Task: estimate the r2SCAN result for a Ga atom (neighbours O at 1.81, 1.87, 1.89 and 1.90 Å; nearest metal Ga at 2.97 Å; 2.11 Å from the defect) at an O vacancy (charge +2; the missing O was bonded to 2 In and 1 Ga; nearest metals Ga at 2.1 Å, In at 2.4 Å, In at 2.8 Å, Ga at 3.5 Å and In at 3.8 Å) in a-InGaZnO$_4$ (cooling rate 270 K/ps) (remark: not checked against measurements; a learned potential made the glass; includes a lasting rearrangement of the glass; without the cell's charged background, about 0.2 eV higher per unit of positive charge; with the core hole its sign may differ).
Answer: initial-state chemical shift of the Ga 1s binding energy from its mean in the defect-free film 0.60 eV and initial-state Ga 1s core-level binding energy shift relative to the same atom in the defect-free structure 0.89 eV